First-principles data

* LiCN (space group Pnma): DFT-r2SCAN electron effective mass along [100] 1.1 m0, electron effective mass along the c axis 1.2 m0, effective mass of electrons along the crystallographic b axis 1.8 m0
* CrRhSbO6 (space group P4_2nm): r2SCAN+U Sb 5p orbital occupancy per atom 1.0, occupied Sb 5p band center relative to the valence band maximum -6.15 eV, O 2p orbital occupancy per atom 5.0, occupied O 2p band center relative to the valence band maximum -4.15 eV
* Rh-Ir-Pd compound RhIrPd (space group P-3m1): DFT-r2SCAN orbital-resolved DOS at E_F for Rh 4d (eV⁻¹ per Rh atom) 1.56, orbital-resolved DOS at E_F for Ir 5d (eV⁻¹ per Ir atom) 0.87, orbital-resolved DOS at E_F for Pd 4d (eV⁻¹ per Pd atom) 1.41
* Cs2CrCl4 (space group I4/mmm): r2SCAN+U+rVV10 Cs 5p orbital occupancy per atom 6.0, cesium 5p band centre (filled states only, Fermi level at zero) -9.20 eV, Cr 3d orbital occupancy per atom 4.6, chromium 3d band centre (filled states only, Fermi level at zero) -2.91 eV, Cl 3p orbital occupancy per atom 5.7, chlorine 3p band centre (filled states only, Fermi level at zero) -4.42 eV
* cesium samarium holmium telluride Cs3Sm2HoTe6 (space group C2/m): r2SCAN+rVV10 energy spacing of the two uppermost valence bands 0.00 eV
* potassium chromium tungsten nitride K2CrWN4 (space group P1): DFT-r2SCAN net magnetic moment μ 0.00 μB/atom
* Ti4Au2CN (space group P-3m1): DFT-r2SCAN orbital-resolved DOS at E_F for Ti 3d (eV⁻¹ per Ti atom) 0.82, orbital-resolved DOS at E_F for Au 5d (eV⁻¹ per Au atom) 0.089, orbital-resolved DOS at E_F for C 2p (eV⁻¹ per C atom) 0.077, orbital-resolved DOS at E_F for N 2p (eV⁻¹ per N atom) 0.048
* Y-Fe-In compound YFe2In (space group Pmma): DFT-r2SCAN ω_p 3.44 eV, root-mean-square Fermi velocity 3.77 ×10⁵ m/s, bulk resistivity × electron mean free path 18.0 ×10⁻¹⁶ Ω m², minimum plasma frequency 3.19 eV, largest intraband plasma frequency 3.84 eV, product of bulk resistivity and mean free path (ρ_0λ) along the optimal axis 15.8 ×10⁻¹⁶ Ω m²
* BaSrPt (space group C2/m): r2SCAN+rVV10 interband ε_2 averaged over 800–2500 nm 20
* niobium vanadium selenide Nb3VSe6 (space group P6_322): DFT-r2SCAN zz component of the V electric-field-gradient tensor in its principal axis system 1.63 ×10²¹ V/m², V-site field-gradient asymmetry parameter 0.00, magnitude of e²qQ/h at the V site 2.05 MHz, highest ν_NQR(V) 0.440 MHz, zz component of the Se electric-field-gradient tensor in its principal axis system 4.61 ×10²¹ V/m², Se-site field-gradient asymmetry parameter 0.19
* Ta-Pd compound TaPd (space group P4/nmm): DFT-r2SCAN orbital-resolved DOS at E_F for Ta 5d (eV⁻¹ per Ta atom) 0.58, orbital-resolved DOS at E_F for Pd 4d (eV⁻¹ per Pd atom) 0.13
* Ag3SbF12 (space group P-1): DFT-r2SCAN 24 component of the elastic stiffness tensor in Voigt notation 4.3 GPa, 25 component of the elastic stiffness tensor in Voigt notation -2.9 GPa, 26 component of the elastic stiffness tensor in Voigt notation -4.3 GPa, 34 component of the elastic stiffness tensor in Voigt notation 10.5 GPa, 35 component of the elastic stiffness tensor in Voigt notation 10.8 GPa, 36 component of the elastic stiffness tensor in Voigt notation 1.8 GPa
* rubidium magnesium mercury chloride Rb3Mg2HgCl9 (space group P-3m1): r2SCAN+rVV10 shifted to the HSE06 gap n_∞ 1.74, ion-clamped dielectric constant 3.03, refractive index at 589 nm 1.77, birefringence Δn at long wavelengths 0.001, optical birefringence at 589 nm 0.000, Abbe value 32
* C7H10BrNO4S (space group P-1): r2SCAN+rVV10 N 2p orbital occupancy per atom 3.9, occupied N 2p band center relative to the valence band maximum -7.63 eV, S 3p orbital occupancy per atom 1.3, occupied S 3p band center relative to the valence band maximum -7.03 eV, Br 4p orbital occupancy per atom 5.0, occupied Br 4p band center relative to the valence band maximum -2.02 eV
* niobium molybdenum silicide NbMoSi (space group Pnma): DFT-r2SCAN abs. cross section per particle volume (small sphere in water, 400–700 nm) 11 μm²/μm³, abs. cross section per particle volume (small sphere in water, 700–1350 nm) 5.0 μm²/μm³
* TiTa2Nb (space group F-43m): DFT-r2SCAN local magnetic moment on Ti 0.74 Bohr magnetons, local magnetic moment on Nb 0.16 Bohr magnetons
* TiVMoIr (space group F-43m): DFT-r2SCAN interband contribution to ε_2 at 3 eV 26, interband contribution to ε_2 at 5 eV 15
* SrMgB2O5 (space group P2_1/c): DFT-r2SCAN m_e* at 6° from a 0.40 m0, m_e* at 6° from the ab-plane normal 0.55 m0, effective mass of electrons along the crystallographic b axis 0.62 m0
* C10H6F4I2N2S (space group P-1): r2SCAN+rVV10 S 3p orbital occupancy per atom 4.4, occupied S 3p band center relative to the valence band maximum -1.90 eV, I 5p orbital occupancy per atom 4.8, occupied I 5p band center relative to the valence band maximum -2.27 eV, F 2p orbital occupancy per atom 5.2, occupied F 2p band center relative to the valence band maximum -7.18 eV
* copper plutonium bromide Cu2PuBr6 (space group P2_1/c): r2SCAN+rVV10 theoretical band gap 0.30 eV
* La-In compound LaIn7 (space group Fm-3m): DFT-r2SCAN interband contribution to ε_2 at 3 eV 8.9, interband contribution to ε_2 at 5 eV 3.7
* Fe-Ni-In compound Fe2Ni8In (space group C2/m): r2SCAN + spin-orbit coupling net spin magnetization 0.97 T
* Zr2Se2S (space group C2/m): DFT-r2SCAN real part of the relative permittivity at 633 nm 0.24, imaginary permittivity ε″ at 633 nm 4.5
* Zn2CoBr6 (space group Ibam): r2SCAN+U+rVV10 mean atoms-in-molecules (AIM) charge on Zn 1.03 e, mean atoms-in-molecules (AIM) charge on Co 1.10 e, mean atoms-in-molecules (AIM) charge on Br -0.53 e
* zirconium palladium phosphide ZrPdP (space group Pnma): DFT-r2SCAN 44 component of the elastic stiffness tensor in Voigt notation 86.7 GPa, 55 component of the elastic stiffness tensor in Voigt notation 69.2 GPa, 66 component of the elastic stiffness tensor in Voigt notation 89.3 GPa
* TiI3Br (space group P2_1/m): r2SCAN+rVV10 formation energy per atom -0.95 eV atom⁻¹
* manganese tantalum telluride Mn2TaTe6 (space group C2/m): r2SCAN+rVV10 zz component of the Mn electric-field-gradient tensor in its principal axis system 1.40 ×10²¹ V/m², Mn-site field-gradient asymmetry parameter 0.48, magnitude of e²qQ/h at the Mn site 11.2 MHz, highest ν_NQR(Mn) 3.22 MHz, zz component of the Ta electric-field-gradient tensor in its principal axis system 18.2 ×10²¹ V/m², Ta-site field-gradient asymmetry parameter 0.43
* GdCrB4 (space group Pbam): DFT-r2SCAN zz component of the Gd electric-field-gradient tensor in its principal axis system -5.27 ×10²¹ V/m², Gd-site field-gradient asymmetry parameter 0.77, magnitude of e²qQ/h at the Gd site 162 MHz, highest ν_NQR(Gd) 88.7 MHz, zz component of the Cr electric-field-gradient tensor in its principal axis system 2.50 ×10²¹ V/m², Cr-site field-gradient asymmetry parameter 0.46
* La-Ni-Al compound LaNiAl2 (space group Cmcm): DFT-r2SCAN interband contribution to ε_2 at 3 eV 12, interband contribution to ε_2 at 5 eV 8.4
* Au-Zn-In compound Au14ZnIn (space group P4/mmm): DFT-r2SCAN Au 5d orbital occupancy per atom 9.8, gold 5d band centre (filled states only, Fermi level at zero) -4.49 eV, Zn 3d orbital occupancy per atom 10, zinc 3d band centre (filled states only, Fermi level at zero) -7.83 eV, In 5s orbital occupancy per atom 1.3, indium 5s band centre (filled states only, Fermi level at zero) -6.60 eV
* GaGeAsSe (space group P3m1): r2SCAN+rVV10 shifted to the HSE06 gap theoretical absorption onset relative to the band gap 0.29 eV, energy at which direct absorption first reaches 10 per micrometre 2.44 eV, direct-transition absorption coefficient α(589 nm) 2.1 per μm, ideal PCE at 0.5 μm absorber thickness (direct transitions only) 24.4 %
* Sr2CoMoO6 (space group P21/c): r2SCAN+U theoretical lowest direct bandgap 1.95 eV